{"formula": "a-Ga-Zn-O (cation ratio Ga:Zn = 5:1)", "case": "Ga atom (bonded to 5 O; 3.22 Å from the defect) at an O vacancy (charge +2; the missing O was bonded to 3 Ga; nearest metals Ga at 1.7 Å, Ga at 2.4 Å, Ga at 2.7 Å, Ga at 2.9 Å and Ga at 3.2 Å)", "xc": "r²SCAN", "remark": "not checked against measurements; a learned potential made the glass; without the cell's charged background, about 0.2 eV higher per unit of positive charge; with the core hole its sign may differ", "initial-state ΔBE(Ga 1s) vs. the Ga mean in the defect-free film [eV]": 0.25, "initial-state gallium 1s core-electron binding energy minus that of the same atom without the defect [eV]": 0.15}
{"formula": "the gas-phase oxidative addition CoCl2 + N2H4 → Co(NH2)2Cl2", "xc": "ωB97M-V on a saddle from the learned potential OrbMol-v2", "remark": "not checked against measurements; DFT didn't confirm this saddle", "transition-state electronic energy relative to the separated reactants (quartet path, step 2 of 2) [kJ/mol]": 115.6, "transition-state electronic energy relative to the separated reactants (sextet path) [kJ/mol]": 414.8}
{"formula": "reaction MoO2Br2(g) + 3 SiCl4(g) + 8 H2(g) → MoSi2(s) + SiBr2(g) + 12 HCl(g) + 2 H2O(g)", "xc": "RPBE//rev-vdW-DF2", "remark": "this method missed its lab check, putting depositions too far uphill", "electronic energy change of the reaction, ΔE [eV]": 7.59, "Δ_rG at 200 °C, p_i = 1 bar for every gas [eV]": 5.32, "Δ_rG at 300 °C, p_i = 1 bar for every gas [eV]": 4.78, "Δ_rG at 400 °C, p_i = 1 bar for every gas [eV]": 4.24}
{"formula": "a shorted capacitor of polar (Pca21) Hf0.5Zr0.5O2 (001) between Ti-ended TiN(111) electrodes", "case": "8 cation planes thick, ordered alloy, rock-salt TiN strained to fit the film, single domain, polarization counted from cubic fluorite, with Al in place of all the outermost cations and 1/2 O removed for each outermost cation at its top interface, at the bottom electrode", "xc": "spin-polarized r2SCAN+rVV10 on geometries relaxed without spin", "remark": "the same calculation in r2SCAN+rVV10 missed its lab check; an interface reacted; includes any change in the interface's bonding", "ΔΦ_B for electrons (P away from electrode − P toward electrode) [eV]": 0.47}
{"formula": "α-AlF3", "sg": "R-3c", "case": "Nb on Al's site", "xc": "DD-RSH-CAM", "minimum Nb–F interatomic distance in charge state +2 [angstrom]": 1.86, "displacement of Nb from the lattice site in charge state +2 [angstrom]": 0.00, "minimum Nb–F interatomic distance in charge state +1 [angstrom]": 1.92, "displacement of Nb from the lattice site in charge state +1 [angstrom]": 0.00, "minimum Nb–F interatomic distance in charge state 0 [angstrom]": 2.01, "displacement of Nb from the lattice site in charge state 0 [angstrom]": 0.00}
{"formula": "a-In-Ga-O (cation ratio In:Ga = 2:1)", "case": "O atom (bonded to 2 In and 1 Ga; 2.91 Å from the defect) at an O vacancy (charge +2; the missing O was bonded to 3 In; nearest metals In at 2.3 Å, In at 2.6 Å, Ga at 2.9 Å, In at 3.3 Å and Ga at 3.4 Å)", "xc": "HSE06 on r2SCAN geometries", "remark": "such values missed their lab check; a learned potential made the glass; the sign means little, as η is near 1", "¹⁷O quadrupole coupling constant (C_Q) [MHz]": -5.10}
{"formula": "fluorinated α-Al2O3(0001), with 15.3 bridging F per nm², then modified (O replaced by 2 F: 4.4 per nm²)", "case": "recoil ejection of AlF from the surface, kick along the outward normal to the group AlF as a whole with ligands that it shared with its neighbours, which has 5 Al-F and 1 F-Al bonds to the surface and whose Al lies 1.17 Å below the highest atom, 1.37 nm² cell at 0 K, one trajectory after a recoil of 10.09 eV, the departing fragment being the kicked atoms with any ligands that hung on them, less any that have broken away", "xc": "r2SCAN molecular dynamics", "elevation gain of the departing fragment at 8.42 fs [angstrom]": 0.53, "elevation gain of the departing fragment at 18.11 fs [angstrom]": 1.03, "elevation gain of the departing fragment at 28.96 fs [angstrom]": 1.51, "elevation gain of the departing fragment at 44.21 fs [angstrom]": 2.03, "elevation gain of the departing fragment at 62.19 fs [angstrom]": 2.54, "elevation gain of the departing fragment at 80.76 fs [angstrom]": 3.00}
{"formula": "CH2CCHCC(ads) → CHCCHCC(ads) + H(ads) on Al-terminated NiAl(100)", "xc": "harmonic transition-state theory on r2SCAN+rVV10//rev-vdW-DF2", "remark": "the same calculation in rev-vdW-DF2 missed its lab check on barriers", "log10 k_f(200 °C) in s⁻¹": 4.4, "log10 k_f(300 °C) in s⁻¹": 6.1, "log10 k_f(400 °C) in s⁻¹": 7.2, "log10 of the reverse rate constant in s⁻¹ at 300 °C, per site at unit coverages": 1.9}
{"formula": "substitutional indium (In_Hf) near the interface in an amorphous HfO2-on-InGaZn4O7 stack, both layers amorphous", "case": "site 2.6 Å deep on the a-HfO2 side of interface 1, coordinated by 7 O, E_F = E_VBM(a-InGaZn4O7), μ_In from tetragonal In and μ_Hf from hcp Hf", "xc": "HSE", "remark": "one site in one model; includes a wider rearrangement of the stack; a hybrid's energy for a metal is a doubtful reference; not checked against measurements", "formation energy of the -1 charge state [eV]": 9.08}
{"formula": "atomic N adsorbed on hydroxylated monoclinic ZrO2(-111), with 2.3 terminal OH, 2.3 bridging OH and 2.3 H2O per nm²", "case": "coverage 0.75 per nm², reacted: NOH2 (with H2O from the surface, on Zr)", "xc": "ωB97M-V//r2SCAN+rVV10", "remark": "not checked against measurements; other products may be lower", "ΔE_ads, reactive, from the gas phase (exothermic < 0) [eV]": -1.83}
{"formula": "IrO2", "sg": "P42/mnm", "case": "Y on Ir's site", "xc": "r²SCAN", "Y Bader charge [e]": 2.27, "Y site moment, m(Y) [μB]": 0, "relaxation volume [Å^3]": 10.7, "minimum Y-O distance [angstrom]": 2.12}
{"formula": "a-In-Zn-O (cation ratio In:Zn = 1:5)", "case": "O atom (of a hydroxyl; neighbours Zn at 1.94 Å (which has 4 O), Zn at 2.03 Å (4 O), Zn at 2.26 Å (4 O); H at 0.983 Å; 0.98 Å from the defect) at interstitial H (charge +1; as a hydroxyl; nearest metals Zn at 2.2 Å, Zn at 2.4 Å, Zn at 2.4 Å, Zn at 2.7 Å and In at 2.7 Å)", "xc": "HSE06 ΔSCF on r2SCAN geometries", "remark": "a learned potential made the glass; includes a lasting rearrangement of the glass; without the cell's charged background, about 0.2 eV higher per unit of positive charge", "O 1s core-level shift (CLS) from the mean O binding energy in the pristine film [eV]": 1.58}
{"formula": "SiH3SiH2SiH2 adsorbed on Ni-terminated δ-Ni2Si(100) (axes b < a < c) precovered with 22.9 Ni per nm²", "case": "surface cell area 1.05 nm²", "xc": "rev-vdW-DF2", "remark": "this method missed its lab check on clean surfaces; an adsorbate has partly split", "E_ads − E_ads(clean surface), positive if weaker [eV]": 0.93}
{"formula": "gas-phase protolysis MoH2(EtCp)2 + HI → MoH(EtCp)2I + H2", "xc": "PBE0-D3(BJ)//ωB97X-D3(BJ)", "remark": "the same calculation in ωB97M-V missed its lab check on transition metals' reaction enthalpies", "enthalpy change of the reaction at 298 K [kJ mol⁻¹]": -83.6}
{"formula": "reaction Al(dmap)(CH3)2* → Al(dmap)(CH3)* + CH3* on Al-terminated θ-CuAl2(001) precovered with 3.3 dmap per nm²", "case": "1.83 nm² cell, dmap: 1-dimethylamino-2-propoxide", "xc": "rev-vdW-DF2", "remark": "this method puts whole depositions too far uphill", "reaction energy for separately adsorbed reactants and products [eV]": 1.33}
{"formula": "Si(100)-(2×1), with one H on each dimer atom", "case": "F atom (bonded to Si of the surface) of adsorbed atomic F, coverage 0.85 per nm²", "xc": "HSE06 ΔSCF on r2SCAN+rVV10 geometries", "remark": "its lab check passed, but had no case like this; a bond of the surface opens", "F 1s core-level binding energy (CLBE, from the surface's pre-adsorption vacuum level, aligned to one measured peak) [eV]": 690.11}
{"formula": "silicon dangling bond (three carbon neighbors) with added oxygen near the interface between SiO2 and the polar faces of 4H-SiC (model 3)", "case": "0.7 Å deep in 4H-SiC, interface 1, Si-face (0001) 4H-SiC/SiO2", "xc": "HSE", "remark": "one site in one model; the site was built around H, so may be tight; a lower structure may be missing; not checked against measurements", "passivation energy (negative if exothermic) relative to molecular O2, for E_F at the 4H-SiC mid-gap [eV]": -2.75, "passivation reaction energy (negative if exothermic) from H2O, releasing H2 (Fermi level at mid-gap of 4H-SiC) [eV]": -0.13}
{"formula": "zincblende aluminium arsenide", "sg": "F-43m, no. 216", "case": "nearest-neighbor Si(Al)–Vac(Al) pair, global-minimum configuration found for each charge state", "xc": "DD-r2SCAN", "remark": "not checked against measurements", "minimum principal component of the elastic dipole tensor, charge state -1, Fermi level at the valence band maximum (positive for expansion) [eV]": -10.8, "intermediate principal value of the elastic dipole tensor (positive = expansive) for charge state -1, Fermi level at the VBM [eV]": -5.2, "most positive principal value of the elastic dipole tensor for charge state -1, Fermi level pinned at the VBM (positive for an expansive defect) [eV]": -3.9}
{"formula": "GeO2 on Ge(111)", "case": "O atom (bonded to 2 Ge at 1.72 to 1.79 Å with an angle of 138°; 3.4 Å from the defect's centre; 0.5 Å into the amorphous GeO2 from the interface) at a Ge dangling bond (backed by three Ge) (charge -1; 0.5 Å into the Ge from the interface) in a stack", "xc": "HSE", "remark": "one small model of the interface", "ground-state intrinsic atomic orbital charge q_IAO of O [e]": -0.83}
{"formula": "vacancy on a Ge site near the interface of pseudomorphic Ge on (001) Si", "case": "Δz = 3.6 Å into Ge from interface 1, site with coordination 4 (all Ge)", "xc": "HSE", "remark": "one site in one model", "spin-only total magnetic moment of the supercell, charge state -2 [μB]": 0.00, "smallest Ge-Ge interatomic distance across the vacant site (charge state -2) [angstrom]": 2.75}
{"formula": "Re diffusion along the (11-22)[1-100] symmetric tilt grain boundary in hcp Ru", "xc": "GGA-PBEsol", "remark": "the same calculation in r2SCAN missed its lab check", "segregation energy, E_seg, with respect to the most stable bulk site in Ru (negative for attraction) [eV]": -0.05}
{"formula": "F_N defect near the interface of Si3N4 with the polar faces of GaN", "case": "d = 6.1 Å into GaN, interface 1: Ga-polar GaN(0001)/Si3N4", "xc": "TASK", "remark": "one site in one model; shallow levels aren't counted", "lowest-energy charge state with the Fermi level at the GaN valence band edge [e]": 2, "stable defect charge state at E_F = E_C of GaN [e]": 0.00}
{"formula": "amorphous In-Ga-Zn-O (In:Ga:Zn = 4:1:1)", "case": "O atom (bonded to 3 In; 3.71 Å from the defect) at an O vacancy with one H 4.2 Å away (charge -1; as H on metal; the missing O was bonded to 1 In and 2 Ga; the metals nearest to the vacant site are Zn at 1.7 Å, In at 1.8 Å, In at 2.3 Å, In at 2.4 Å and Ga at 3.5 Å)", "xc": "LAK on r2SCAN geometries", "remark": "such values missed their lab check; a learned potential made the glass; metals trap two of the electrons, and in HSE06 such forms are almost never as stable as charge +1", "¹⁷O quadrupole coupling constant (C_Q) [MHz]": 4.99}
{"formula": "non-polar orthorhombic (Pbcn) HfO2 with Al on 6.25% of the cation sites and Ta on 6.25% of the cation sites", "case": "clamped to the polar phase's (001) plane at 0% biaxial strain, in its own lowest orientation, one quasi-random Hf28Al2Ta2O64 cell", "xc": "LDA", "remark": "not checked against measurements", "total energy relative to the ferroelectric orthorhombic (Pca2_1) film [meV per formula unit]": 103.1}
{"formula": "gaseous W(C6H6)", "case": "name: (benzene)tungsten", "xc": "binary-encounter-Bethe (BEB) theory on G0W0 levels//ωB97X-D3(BJ)", "remark": "not checked against measurements; a ground state's spin is unsure", "maximum total electron-impact ionization cross section [Å²]": 22.2, "electron energy E_max at peak ionization cross section [eV]": 64}
{"formula": "Ag substituting for Si at the (011) twin boundary in MnP-type NiSi", "case": "one solute atom per 0.66 nm²", "xc": "GGA-PBEsol", "remark": "not checked against measurements", "Rice-Wang strengthening energy per solute atom (positive = strengthening, negative = embrittling), solute in its most stable site on either fracture surface [eV]": -1.02}
{"formula": "NH3* + I* → NH2* + HI* step on the (110) surface of W", "xc": "optB88-vdW//rev-vdW-DF2", "remark": "the same calculation in rev-vdW-DF2 missed its lab check; a lower path, on which other bonds change too, may exist", "activation barrier with respect to the separately adsorbed reactants [eV]": 2.10}
{"formula": "rutile tin(IV) oxide", "sg": "P42/mnm, no. 136", "case": "nearest-neighbor Nb(Sn)–Vac(Sn) pair, global-minimum configuration found for each charge state", "xc": "r²SCAN", "remark": "not checked against measurements", "E(−2/−3) - E_VBM [eV]": 1.23, "dε(-2/-3)/dP, referenced to the VBM [meV/GPa]": 10, "∂(E_CBM − ε(-2/-3))/∂P [meV/GPa]": 44}
{"formula": "Ta_S in free-standing monolayer 2H-MoS2", "xc": "r2SCAN+rVV10", "remark": "such values missed their lab check", "E(+1/0) - E_VBM [eV]": 1.02, "E_CBM - E(+1/0) [eV]": 0.75, "Fermi-level position of the +1/0 charge-state transition, with the vacuum level as zero [eV]": -5.14, "E(0/−1) - E_VBM [eV]": 1.94, "E_CBM - E(0/−1) [eV]": -0.17, "Fermi-level position of the 0/-1 charge-state transition, with the vacuum level as zero [eV]": -4.22}
{"formula": "antiferrodistortive strontium titanium oxide", "case": "Re(Ti), charge +2, spin 1/2, about C1 symmetry, nucleus: Ti with 6 O at 1.89 to 2.01 Å, 3.95 Å from the atom with the most spin", "xc": "HSE", "remark": "hardly checked against measurements for such a metal; some of the distortion may be the host's own", "⁴⁷Ti isotropic hyperfine coupling constant [MHz]": 1.17, "A_dip(⁴⁷Ti) (A∥ = A_iso + 2A_dip) [MHz]": 0.18}
{"formula": "pristine RuAl(110)", "case": "surface Al atom (bonded to 6 Ru and 4 Al, and to Mg of the adsorbate; 0.1 Å below the adsorbate-free surface's top heavy atom; one of 2 alike) beside intact adsorbed MgCp2, 1.00 nm⁻² coverage", "xc": "r2SCAN ΔSCF on r2SCAN+rVV10 geometries", "remark": "its lab check passed, but had no case like this; partly dissociated, with a bond stretched by over 18%; its calibration, in a metal, may not carry over; at best metastable, as a reacted form is lower", "Al 2p3/2 BE (vs. E_F, one-point calibration to experiment) [eV]": 71.84}
{"formula": "interstitial oxygen near the interface between SiO2 and Si(111)", "case": "depth 6.2 Å in amorphous SiO2 measured from interface 1, 2 Si bonds in the 0 charge state, 2 Si bonds in the -2 charge state, E_F at VBM(Si), chemical potential from isolated O2", "xc": "HSE", "remark": "one site in one model; the defect moves or rebonds away from this site; not checked against measurements", "formation energy of the 0 charge state [eV]": 1.63}